First-principles data

According to HSE06 ΔSCF, an O atom (bonded to 4 Hf at 2.14 to 2.31 Å; 2.3 Å from the defect's centre; 5.2 Å into the monoclinic HfO2 from the interface) at an O vacancy (charge +1; spin moment 1 μB; 5.9 Å into the monoclinic HfO2 from the interface) in a stack of monoclinic HfO2(001) on amorphous SiO2 (remark: atoms' shifts narrowly missed their lab check; one small model of the interface; the mean of any spin-split line) has a core-level O 1s binding-energy shift (relative to the same atom without the defect) of 0.46 eV. According to r2SCAN ΔSCF on r2SCAN+rVV10 geometries, an O atom (bonded to C and Ti, and to Hf of the surface; one of 2 alike) of intact adsorbed Ti(OiPr)4 on OH-terminated m-HfO2(-111) (terminal OH: 2.3 nm⁻², bridging OH: 2.3 nm⁻²) (surface concentration Γ = 0.57 nm⁻²) (remark: not checked against measurements) has a core-level O 1s binding-energy shift (relative to O bonded to C and Ti in gaseous Ti(OiPr)4) of -0.22 eV, an initial-state part of the O 1s shift (relative to O bonded to C and Ti in gaseous Ti(OiPr)4) of 0.80 eV and a final-state (screening) part of the O 1s shift (relative to O bonded to C and Ti in gaseous Ti(OiPr)4) of -1.02 eV. At the LAK ΔSCF on r2SCAN geometries level, an O atom (neighbours In at 2.09 Å (which has 4 O), In at 2.22 Å (6 O), In at 2.24 Å (6 O), In at 2.45 Å (6 O)) in In2O3 (amorphous) (undefected host, quenched structure no. 7) (remark: not checked against measurements; a learned potential made the glass) shows a core-level O 1s binding-energy shift (relative to its element's mean in the defect-free film) of 0.12 eV. According to r2SCAN ΔSCF, an O atom (bonded to 3 Hf at 2.00 to 2.14 Å; 2.7 Å from the defect's centre; 4.3 Å into the monoclinic HfO2(001) from the electrode's outer plane) at Mg on Hf's site (2.9 Å into the monoclinic HfO2(001) from the electrode's outer plane) in a stack of m-HfO2(001) between two Ti3AlC(001) contacts (remark: atoms' shifts narrowly missed their lab check; one small model of the interface; the stack's own moments are left out) has a core-level O 1s binding-energy shift (relative to the same atom without the defect) of -0.60 eV. At the LAK ΔSCF on r2SCAN geometries level, an O atom (neighbours Zn at 2.00 Å (which has 5 O), Zn at 2.01 Å (4 O), In at 2.03 Å (4 O), Zn at 2.08 Å (4 O)) in a-InZnO (In:Zn = 1:5) (undefected host, quenched structure no. 6) (remark: not checked against measurements; a learned potential made the glass) shows a core-level O 1s binding-energy shift (relative to its element's mean in the defect-free film) of 0.09 eV. At the HSE06 ΔSCF on r2SCAN geometries level, an O atom (neighbours Ga at 1.85 Å (which has 3 O), Ga at 1.90 Å (4 O), Ga at 1.90 Å (4 O); 1.91 Å from the defect) at an O vacancy holding one H (charge +1; as H on metal; the missing O was bonded to 3 Ga; nearest metals Ga at 1.8 Å, Ga at 1.9 Å, Ga at 2.5 Å, Zn at 3.4 Å and Zn at 3.6 Å) in a-GaZnO (Ga:Zn = 1:2) (remark: not checked against measurements; a learned potential made the glass; includes a lasting rearrangement of the glass; without the cell's charged background, about 0.2 eV higher per unit of positive charge) shows a core-level O 1s binding-energy shift (relative to its element's mean in the defect-free film) of 1.02 eV. At the HSE06 ΔSCF on r2SCAN geometries level, an O atom (neighbours In at 2.08 Å (which has 5 O), In at 2.09 Å (5 O), In at 2.13 Å (5 O); 2.63 Å from the defect) at an O vacancy holding one H (charge +1; as H on metal; the missing O was bonded to 3 In and 1 Zn; nearest metals In at 2.1 Å, In at 2.2 Å, In at 2.5 Å, Zn at 2.7 Å and In at 3.6 Å) in amorphous In-Zn oxide (In:Zn = 2:1) (remark: not checked against measurements; a learned potential made the glass; includes a lasting rearrangement of the glass; without the cell's charged background, about 0.2 eV higher per unit of positive charge) shows a core-level O 1s binding-energy shift (relative to its element's mean in the defect-free film) of -0.07 eV. According to r2SCAN ΔSCF, the Sr–H complex (Sr_La–H_i) in A-La2O3 (charge 0, atom: O with 1 H at 0.98 Å, 5 La at 2.72 to 2.95 Å and 1 Sr at 2.97 Å, 1.0 Å from the defect) (remark: such values missed their lab check) has a core-level O 1s binding-energy shift (relative to the same site in the perfect crystal) of 2.83 eV, a core-level O 1s binding-energy shift (relative to the mean over O's sites in the perfect crystal) of 2.57 eV, an initial-state part of the O 1s shift (relative to the same site in the perfect crystal) of 1.78 eV and a final-state (screening) part of the O 1s shift (relative to the same site in the perfect crystal) of 1.05 eV. At the HSE06 ΔSCF on r2SCAN geometries level, a random atom in non-crystalline In–Ga–Zn oxide with [In]:[Ga]:[Zn] = 2:3:1 (undefected) (remark: not checked against measurements; a learned potential made the glass) shows a core-level O 1s binding-energy shift (relative to its element's mean in the defect-free film, mean over the 3 sites where it's bonded to 1 In, 1 Ga and 1 Zn) of 0.09 eV, a core-level Zn 2p binding-energy shift (relative to its element's mean in the defect-free film, mean over 16 sites) of 0.11 eV, a core-level Zn 2p binding-energy shift (relative to its element's mean in the defect-free film, lowest of 16 sites) of -0.20 eV, a core-level Zn 2p binding-energy shift (relative to its element's mean in the defect-free film, highest of 16 sites) of 0.42 eV, a scatter (1σ) of the core-level Zn 2p binding-energy shift (over 16 sites) of 0.17 eV and a core-level Zn 2p binding-energy shift (relative to its element's mean in the defect-free film, mean over the 12 sites where it's bonded to 4 O) of 0.11 eV. At the LAK ΔSCF on r2SCAN geometries level, an O atom (neighbours Ga at 1.84 Å (which has 4 O), Ga at 1.88 Å (4 O), Ga at 2.00 Å (6 O)) in a-InGaO (In:Ga = 1:2) (undefected host, quenched structure no. 8) (remark: not checked against measurements; a learned potential made the glass) shows a core-level O 1s binding-energy shift (relative to its element's mean in the defect-free film) of 0.39 eV. At the r2SCAN ΔSCF level, the O atom (of those within 4 Å) whose 1s level changes most at an O vacancy holding one H (charge -1; with two electrons trapped on metals) in Ga2O3 (amorphous) (remark: not checked against measurements; a learned potential made the glass; without the cell's charged background, about 0.2 eV higher per unit of positive charge; some sites aren't minima in HSE06; some sites include a lasting rearrangement of the glass) shows a core-level O 1s binding-energy shift (relative to its element's mean in the defect-free film, mean over 27 sites) of -0.34 eV, a core-level O 1s binding-energy shift (relative to its element's mean in the defect-free film, lowest of 27 sites) of -1.15 eV, a core-level O 1s binding-energy shift (relative to its element's mean in the defect-free film, highest of 27 sites) of 0.66 eV, a core-level O 1s binding-energy shift (relative to its element's mean in the defect-free film, mean over the 4 sites where it's bonded to 2 Ga) of -0.78 eV and a core-level O 1s binding-energy shift (relative to its element's mean in the defect-free film, mean over the 22 sites where it's bonded to 3 Ga) of -0.31 eV. According to PBEsol ΔSCF on r2SCAN geometries, the Hf–vacancy complex (HfAl–VLa) in rhombohedral LaAlO3 (charge -2, atom: O with 2 Al at 1.87 to 1.88 Å and 3 La at 2.59 to 2.66 Å, 2.7 Å from the defect) (remark: such values missed their lab check) has a core-level O 1s binding-energy shift (relative to the perfect crystal) of -0.49 eV. According to HSE06 ΔSCF, an O atom (bonded to 3 Al at 1.73 to 1.87 Å; 2.4 Å from the defect's centre; 2.0 Å into the amorphous Al2O3 from the interface) at an O vacancy (charge +2; 1.0 Å into the amorphous Al2O3 from the interface) in a stack of amorphous Al2O3 on the (-201) surface of β-Ga2O3 (remark: atoms' shifts narrowly missed their lab check; one small model of the interface; the glass has partly ordered) has a core-level O 1s binding-energy shift (relative to the same atom without the defect) of 1.43 eV. At the PBEsol ΔSCF on HSE06 geometries level, an O atom (bonded to 2 Hf at 2.04 to 2.21 Å and 1 Zr at 2.06 Å; 5.1 Å from the defect's centre; 2.8 Å into the amorphous Hf0.5Zr0.5O2 from the interface) at an O vacancy (charge -2; 5.6 Å into the amorphous Hf0.5Zr0.5O2 from the interface) in a stack of amorphous Hf0.5Zr0.5O2 on amorphous SiO2 (remark: atoms' shifts narrowly missed their lab check; one small model of the interface; includes a wider rearrangement of the stack) shows a core-level O 1s binding-energy shift (relative to the same atom without the defect) of -0.21 eV, an initial-state part of the O 1s shift (relative to the same atom without the defect) of -0.19 eV and a final-state (screening) part of the O 1s shift (relative to the same atom without the defect) of -0.02 eV. According to PBEsol ΔSCF on HSE06 geometries, an O atom (bonded to 1 H at 0.97 Å, 1 Si at 1.70 Å and 1 In at 2.23 Å; bonded to the added H; 0.6 Å into the amorphous SiO2 from the interface) at N on O's site with added H (charge +6; 0.2 Å into the amorphous InGaZnO4 from the interface) in a stack of amorphous SiO2 on amorphous InGaZnO4 (model 2) (remark: atoms' shifts narrowly missed their lab check; one small model of the interface; includes a wider rearrangement of the stack; an unsure alignment; includes this model's interface dipole) has a core-level O 1s binding-energy shift (relative to the mean line inside the amorphous InGaZnO4 without the defect) of 3.85 eV, an initial-state part of the O 1s shift (relative to the mean line inside the amorphous InGaZnO4 without the defect) of 2.35 eV and a final-state (screening) part of the O 1s shift (relative to the mean line inside the amorphous InGaZnO4 without the defect) of 1.50 eV. At the HSE06 ΔSCF on r2SCAN geometries level, F on O's site next to Zr on Y's site in cubic Y2O3 [Ia-3] (charge 0, on the Y site with 6 O at 2.25 to 2.33 Å, atom: O with 1 Zr at 2.07 Å and 3 Y at 2.28 to 2.35 Å, 2.1 Å from the defect) (remark: such values missed their lab check) shows a core-level O 1s binding-energy shift (relative to the perfect crystal) of 0.25 eV. According to HSE06 ΔSCF on r2SCAN geometries, an O atom (of a hydroxyl; neighbours Ga at 1.96 Å (which has 5 O), Ga at 1.97 Å (5 O); H at 0.974 Å; 0.97 Å from the defect) at interstitial H (charge -1; as a hydroxyl; nearest metals Ga at 2.4 Å, Ga at 2.5 Å, Ga at 2.5 Å, Ga at 2.7 Å and Ga at 2.9 Å) in a-GaZnO (Ga:Zn = 5:1) (remark: a learned potential made the glass; metals trap two of the electrons; includes a lasting rearrangement of the glass; without the cell's charged background, about 0.2 eV higher per unit of positive charge) has a core-level O 1s binding-energy shift (relative to its element's mean in the defect-free film) of 0.96 eV. According to PBEsol ΔSCF on HSE06 geometries, an O atom (bonded to 3 Hf at 2.02 to 2.35 Å; 1.8 Å from the defect's centre; 4.9 Å into the amorphous HfO2 from the SiO2/HfO2 interface nearest the channel's lower face) at an O vacancy (charge +2; 4.5 Å into the amorphous HfO2 from the SiO2/HfO2 interface nearest the channel's upper face) in a stack of HfO2/SiO2 on Si(001) (remark: atoms' shifts narrowly missed their lab check; one small model of the interface; includes a wider rearrangement of the stack; a final state kept from drawing electrons into an empty level; includes this model's interface dipole) has a core-level O 1s binding-energy shift (relative to the mean line inside the amorphous SiO2 on the channel's upper face without the defect) of -1.65 eV, an initial-state part of the O 1s shift (relative to the mean line inside the amorphous SiO2 on the channel's upper face without the defect) of -0.29 eV and a final-state (screening) part of the O 1s shift (relative to the mean line inside the amorphous SiO2 on the channel's upper face without the defect) of -1.36 eV. According to PBEsol ΔSCF on r2SCAN geometries, the Y–Y complex (YSn–YSn) in romarchite (SnO) (charge 0, atom: O with 2 Y at 2.10 to 2.17 Å, 1 Sn at 2.31 Å and 1 O at 2.70 Å, part of the defect) (remark: such values missed their lab check) has a core-level O 1s binding-energy shift (relative to the perfect crystal) of -0.68 eV. According to PBEsol ΔSCF on HSE06 geometries, an O atom (bonded to 1 C at 1.26 Å and 1 Si at 1.74 Å with an angle of 134°; bonded to the added C; 1.2 Å into the amorphous SiO2 from the interface) at interstitial C (charge 0; 1.1 Å into the amorphous SiO2 from the interface) in a stack of heterostructure of SiO2 on 4H-SiC with (1-100) substrate orientation (remark: atoms' shifts narrowly missed their lab check; one small model of the interface) has a core-level O 1s binding-energy shift (relative to the same atom without the defect) of 1.48 eV, an initial-state part of the O 1s shift (relative to the same atom without the defect) of 1.34 eV and a final-state (screening) part of the O 1s shift (relative to the same atom without the defect) of 0.14 eV. According to r2SCAN ΔSCF, an O atom (neighbours In at 2.14 Å (which has 4 O), In at 2.15 Å (5 O), In at 2.29 Å (5 O), In at 2.37 Å (6 O)) in a-InGaO (In:Ga = 3:1) (undefected host, quenched structure no. 6) (remark: not checked against measurements; a learned potential made the glass) has a core-level O 1s binding-energy shift (relative to its element's mean in the defect-free film) of 0.54 eV. According to r2SCAN ΔSCF on r2SCAN+rVV10 geometries, an O atom (in O3Ru; bonded to Ru, and to 2 Si of the surface) of reacted RuO4 (split into O2Ru (on Ge and Si), O (on Si) and O (on Ge and Si)) on Si0.5Ge0.5(100) with Si–OH and Ge–H on every dimer, alternating sides along the dimer row (surface concentration Γ = 0.82 nm⁻²) (remark: not checked against measurements; one random arrangement of the alloy; other products may be lower) has a core-level O 1s binding-energy shift (relative to O bonded to Ru in gaseous RuO4) of -2.98 eV, an initial-state part of the O 1s shift (relative to O bonded to Ru in gaseous RuO4) of -1.57 eV and a final-state (screening) part of the O 1s shift (relative to O bonded to Ru in gaseous RuO4) of -1.41 eV. At the RPBE ΔSCF on r2SCAN+rVV10 geometries level, an O atom (bonded to W, and to Rh of the surface) of intact adsorbed WOCl4 on adsorbate-free Rh(111) (surface concentration Γ = 1.01 nm⁻²) (remark: not checked against measurements; partly dissociated, with a bond stretched by over 18%; at best metastable, as a reacted form is lower) shows a core-level O 1s binding-energy shift (relative to O bonded to W in gaseous WOCl4, after adding the adsorbate-free surface's work function) of -3.14 eV. According to HSE06 ΔSCF on r2SCAN geometries, the O atom (of those within 4 Å) whose 1s level changes most at an O vacancy holding one H (charge +1) in a-GaZnO (Ga:Zn = 1:5) (remark: not checked against measurements; a learned potential made the glass; without the cell's charged background, about 0.2 eV higher per unit of positive charge; some sites include a lasting rearrangement of the glass) has a core-level O 1s binding-energy shift (relative to its element's mean in the defect-free film, mean over the 3 sites where it's bonded to 4 Zn) of 0.32 eV. At the r2SCAN ΔSCF on HSE06 geometries level, an O atom (bonded to 1 H at 0.99 Å and 2 Ge at 1.88 to 1.90 Å; bonded to the added H; 4.8 Å into the amorphous GeO2 from the interface) at interstitial H (charge +1; 3.8 Å into the amorphous GeO2 from the interface) in a stack of GeO2 on Ge(001) (remark: atoms' shifts narrowly missed their lab check; one small model of the interface; a final state kept from drawing electrons into an empty level) shows a core-level O 1s binding-energy shift (relative to the mean line inside the amorphous GeO2 without the defect) of 2.77 eV. According to r2SCAN ΔSCF on r2SCAN+rVV10 geometries, an O atom (bonded to C and Si, and to Zr of the surface) of intact adsorbed SiMe3(OMe) on hydroxylated (-111) surface of monoclinic ZrO2 with 4.5 bridging OH groups per nm² (surface concentration Γ = 0.75 nm⁻²) (remark: not checked against measurements; a bond of the surface opens) has a core-level O 1s binding-energy shift (relative to O bonded to C and Si in gaseous SiMe3(OMe)) of -0.06 eV, an initial-state part of the O 1s shift (relative to O bonded to C and Si in gaseous SiMe3(OMe)) of 1.45 eV and a final-state (screening) part of the O 1s shift (relative to O bonded to C and Si in gaseous SiMe3(OMe)) of -1.51 eV. According to r2SCAN ΔSCF, an O atom (neighbours Zn at 1.99 Å (which has 4 O), Zn at 2.04 Å (4 O), Zn at 2.06 Å (4 O), In at 2.21 Å (5 O); 3.72 Å from the defect) at interstitial H (charge -1; as H on metal; nearest metals Zn at 1.7 Å, Zn at 1.7 Å, Zn at 2.5 Å, Zn at 2.7 Å and In at 3.0 Å) in amorphous In-Ga-Zn oxide (In:Ga:Zn = 2:1:3) (remark: not checked against measurements; a learned potential made the glass; usually not the lowest form at this charge; includes a lasting rearrangement of the glass; without the cell's charged background, about 0.2 eV higher per unit of positive charge) has a core-level O 1s binding-energy shift (relative to its element's mean in the defect-free film) of 0.37 eV. At the HSE06 ΔSCF on r2SCAN geometries level, an O atom (neighbours Ga at 1.85 Å (which has 4 O), Ga at 1.87 Å (4 O), Zn at 1.89 Å (4 O); 3.71 Å from the defect) at an O vacancy (charge 0; the missing O was bonded to 2 Ga and 1 Zn; nearest metals Zn at 1.5 Å, Ga at 1.8 Å, Ga at 2.1 Å, Zn at 3.1 Å and Zn at 3.3 Å) in non-crystalline In–Ga–Zn oxide with [In]:[Ga]:[Zn] = 1:1:2 (remark: not checked against measurements; a learned potential made the glass; includes a lasting rearrangement of the glass) shows a core-level O 1s binding-energy shift (relative to its element's mean in the defect-free film) of 0.32 eV. At the HSE06 ΔSCF on r2SCAN geometries level, the W–vacancy complex (WHf–VO) in ordered Hf0.5Zr0.5O2 [Pc] (polar orthorhombic phase, Hf and Zr in alternate (001) planes, charge -2, on the O site with 2 Zr at 2.04 to 2.16 Å and 1 Hf at 2.13 Å, atom: O with 1 W at 2.04 Å, 1 Zr at 2.10 Å and 1 Hf at 2.13 Å, 2.0 Å from the defect) (remark: such values missed their lab check) shows a core-level O 1s binding-energy shift (relative to the same site in the perfect crystal) of -0.47 eV and a core-level O 1s binding-energy shift (relative to the mean over O's sites in the perfect crystal) of -0.71 eV. At the r2SCAN ΔSCF on HSE06 geometries level, an O atom (bonded to 2 Si at 1.62 to 1.63 Å with an angle of 147°; 2.3 Å from the defect's centre; 4.5 Å into the amorphous SiO2 from the interface) at an O vacancy (charge 0; 5.6 Å into the amorphous SiO2 from the interface) in a stack of SiO2-capped Si0.75Ge0.25(001) pseudomorphically strained to silicon (remark: atoms' shifts narrowly missed their lab check; one small model of the interface; the alloy is an ordered stand-in) shows a core-level O 1s binding-energy shift (relative to the same atom without the defect) of -0.09 eV. According to r2SCAN ΔSCF on HSE06 geometries, an added O atom (bonded to 3 Zr at 2.03 to 2.30 Å; 3.2 Å into the amorphous ZrO2 from the SiO2/ZrO2 interface nearest the channel's lower face) at interstitial O (charge -2; 3.2 Å into the amorphous ZrO2 from the SiO2/ZrO2 interface nearest the channel's lower face) in a stack of Si(001)/SiO2/ZrO2 stack (remark: atoms' shifts narrowly missed their lab check; one small model of the interface; includes a wider rearrangement of the stack; includes this model's interface dipole) has a core-level O 1s binding-energy shift (relative to the mean line inside the amorphous SiO2 on the channel's upper face without the defect) of -2.04 eV. According to PBEsol ΔSCF on HSE06 geometries, an O atom (bonded to 3 Al at 1.81 to 1.83 Å; 2.4 Å from the defect's centre; 3.9 Å into the amorphous Al2O3 from the other interface) at an O vacancy (charge 0; 5.2 Å into the amorphous Al2O3 from the interface) in a stack of amorphous ZrO2/amorphous Al2O3 heterostructure (remark: atoms' shifts narrowly missed their lab check; one small model of the interface; includes this model's interface dipole) has a core-level O 1s binding-energy shift (relative to the mean line inside the amorphous ZrO2 without the defect) of 0.95 eV, an initial-state part of the O 1s shift (relative to the mean line inside the amorphous ZrO2 without the defect) of -0.12 eV and a final-state (screening) part of the O 1s shift (relative to the mean line inside the amorphous ZrO2 without the defect) of 1.07 eV.